Calculated properties

Br2ICl (space group C2/m) | HSE06+D3 | smallest first-neighbour distance of bromine: 2.376 Å | largest Br–ligand distance in the first coordination shell: 2.709 Å
CaBiS2Br (space group C2/m) | r²SCAN | smallest first-neighbour distance of bromine: 2.868 Å | largest Br–ligand distance in the first coordination shell: 2.868 Å